Simulation summary

MgPbSSe (R3m, no. 160) by PW91 -> theoretical Eg 0.8 eV
SnBiSbTe4 (I-4m2, no. 119) by DFT (PBE) -> theoretical Eg 0.0 eV